Simulation summary

a free-standing (101) film of 5 cation layers cut from tetragonal (P42/nmc) HfO2, indexed on a 3.6 × 3.6 × 5.2 Å cell, with 4 × (O added as a peroxide) on each face per 45 Å² cell
functional: PBEsol on r2SCAN+rVV10 geometries
remark: not checked against measurements; the bare film is only metastable; it may have no barrier to the lower form; only metastable
surface peroxide formation energy E_f per extra O atom (bare slab reference, O2 reservoir, negative if favorable): 0.463 eV

unsupported 8-cation-layer (101) slab cleaved from ferroelectric o-ZrO2 (Pca21), c as polar axis, positive polar surface decorated with Cl⁻ and negative one with H⁺, areal density 1 per 37 Å² each
functional: r2SCAN on r2SCAN+rVV10 geometries
remark: not checked against measurements; the bare film is only metastable
E_ads per charge pair put on the faces of the bare film by taking up HCl (negative if favourable): -3.641 eV

a free-standing (100) film of 8 cation layers cut from tetragonal (P42/nmc) Hf0.5Zr0.5O2, indexed on a 3.6 × 3.6 × 5.2 Å cell, Hf and Zr in alternate planes, with 1 H2O taken up on each face per 37 Å² cell
functional: r2SCAN on r2SCAN+rVV10 geometries
remark: the same calculation in r2SCAN+rVV10 missed its lab check; the bare film is only metastable; it may have no barrier to the lower form; only metastable
binding energy per adsorbed H2O relative to the pristine film (negative for favorable binding): -2.171 eV

isolated AlN(0001) slab of 7 cation planes built from the P6_3mc wurtzite phase, (2×2) cell, OH⁻(ads) on the (+) face, H⁺(ads) on the (−) face, 3 of each per 33 Å²
functional: r2SCAN+rVV10
remark: not checked against measurements; the bare film is only metastable
E_ads per charge pair put on the faces of the bare film by taking up H2O (negative if favourable): -5.670 eV